Computed values

r²SCAN+rVV10 gives an unsupported 5-cation-layer slab model of the (111) surface of cubic fluorite CeO2 (Fm-3m) (in-plane lattice relaxed, with areas as cut, bare) (remark: not checked against measurements) a mean Bader charge of the cations in cation layer 1, counted inward from the surface and averaged over the two faces of 2.37 e, a mean Bader charge of the cations in cation layer 2, counted inward from the surface and averaged over the two faces of 2.38 e and a mean Bader charge of the cations in cation layer 3, counted inward from the surface and averaged over the two faces of 2.38 e.
r²SCAN+rVV10 predicts that a freestanding Hf0.5Zr0.5O2 membrane with (101) faces and 8 cation layers, derived from the polar oIII polymorph (Pca2_1) (polar axis c, Hf and Zr in alternate planes, at +1.5% biaxial strain, with 1 × (OH⁻ added on the positive face and H⁺ added on the negative face) per 38 Å² cell) (remark: not checked against measurements) has an average Bader charge per cation in cation layer 1 from the P+ surface of 2.63 e, an average Bader charge per cation in cation layer 2 from the P+ surface of 2.64 e, an average Bader charge per cation in cation layer 3 from the P+ surface of 2.67 e, an average Bader charge per cation in cation layer 4 from the P+ surface of 2.67 e, an average Bader charge per cation in cation layer 5 from the P+ surface of 2.68 e and an average Bader charge per cation in cation layer 6 from the P+ surface of 2.67 e.
r²SCAN+rVV10 predicts that a free-standing (110) film of 10 cation layers cut from rock salt (Fm-3m) AlN (2×2 cell, with 2 HF taken up on each face per 46 Å² cell) (remark: not checked against measurements) has a mean Bader charge of the cations in cation layer 1, counted inward from the surface and averaged over the two faces of 2.43 e, a mean Bader charge of the cations in cation layer 2, counted inward from the surface and averaged over the two faces of 2.46 e, a mean Bader charge of the cations in cation layer 3, counted inward from the surface and averaged over the two faces of 2.47 e, a mean Bader charge of the cations in cation layer 4, counted inward from the surface and averaged over the two faces of 2.47 e and a mean Bader charge of the cations in cation layer 5, counted inward from the surface and averaged over the two faces of 2.47 e.
r²SCAN+rVV10 predicts that a free-standing (0001) film of hexagonal La2O3, space group P-3m1, 4 cation layers thick (indexed on a 3.9 × 3.9 × 6.1 Å cell, 2×2 cell, with 3 HF taken up on each face per 53 Å² cell) (remark: not checked against measurements; the film left that phase as it relaxed, and what it became depends on the search; the phase may yet survive in DFT) has a mean Bader charge of the cations in cation layer 1, counted inward from the surface and averaged over the two faces of 2.16 e and a mean Bader charge of the cations in cation layer 2, counted inward from the surface and averaged over the two faces of 2.12 e.
r²SCAN+rVV10 predicts that an unsupported 3-cation-layer HfO2 (100) slab cleaved from the tetragonal P42/nmc phase (indexed on a 3.6 × 3.6 × 5.2 Å cell, bare) (remark: not checked against measurements; the film left that phase as it relaxed, and what it became depends on the search) has a cation Bader charge averaged over cation layer 1 (layer 1 at the face with the higher vacuum level) of 2.58 e, a cation Bader charge averaged over cation layer 2 (layer 1 at the face with the higher vacuum level) of 2.60 e and a cation Bader charge averaged over cation layer 3 (layer 1 at the face with the higher vacuum level) of 2.57 e.